Q: What does DFT (PBEsol) give for Mn3Pb2V3 [P-6m2, no. 187]?
A: The magnetic moment is 0.31 μ_B/atom.